gaseous Sc(N(CH3)2)3, at 10 Pa with 100 Pa N2 as the bath gas; unimolecular rate theory on CCSD(T)//PBE0-D3(BJ) (remark: the same calculation in ωB97M-V missed its lab check on main-group rates; the vapour is mostly oligomers, which may decompose faster; faster routes may be missing); common logarithm of the upper bound to the total single-step unimolecular thermal decomposition rate by the monomer route in s⁻¹ at 100 °C -19.5; common logarithm of the upper bound to the total single-step unimolecular thermal decomposition rate by the monomer route in s⁻¹ at 200 °C -9.9; common logarithm of the upper bound to the total single-step unimolecular thermal decomposition rate by the monomer route in s⁻¹ at 300 °C -3.6; common logarithm of the upper bound to the total single-step unimolecular thermal decomposition rate by the monomer route in s⁻¹ at 400 °C 0.8; temperature at which an upper bound on the total one-step unimolecular decomposition rate by way of monomers reaches 0.01 s⁻¹ 335 °C
gaseous RhCl3, at 10 Pa with 100 Pa N2 as the bath gas; unimolecular rate theory on ωB97M(2)//PBE0-D3(BJ) (remark: the same calculation in ωB97M-V missed its lab check on main-group rates; the vapour is mostly oligomers, which may decompose faster; faster routes may be missing; the fastest channel needs a change of spin, so may be far slower; a ground state's spin is unsure); common logarithm of the upper bound to the total single-step unimolecular thermal decomposition rate by the monomer route in s⁻¹ at 100 °C -24.4; common logarithm of the upper bound to the total single-step unimolecular thermal decomposition rate by the monomer route in s⁻¹ at 200 °C -15.4; common logarithm of the upper bound to the total single-step unimolecular thermal decomposition rate by the monomer route in s⁻¹ at 300 °C -9.7; common logarithm of the upper bound to the total single-step unimolecular thermal decomposition rate by the monomer route in s⁻¹ at 400 °C -5.7; temperature at which an upper bound on the total one-step unimolecular decomposition rate by way of monomers reaches 0.01 s⁻¹ 545 °C